Ag2F6KY in R3 by r²SCAN -> density of states effective mass for electrons 0.59 m_e, NC (300 K) 1.1e+19 cm⁻³, ΔE to next CB 3.25 eV, mh 11 m_e, valence band DOS mass 23 m_e, effective density of states for holes at T = 300 K 2.7e+21 cm⁻³
C8H6CuN8 in C2/c by r2SCAN+rVV10 -> density of states effective mass for electrons 15 m_e, NC (300 K) 1.5e+21 cm⁻³, energy distance to the next-lowest conduction band with the same spin orientation 0.00 eV, energy separation to the opposite-spin conduction band minimum 1.95 eV, mh 8.3 m_e, valence band DOS mass 6.3 m_e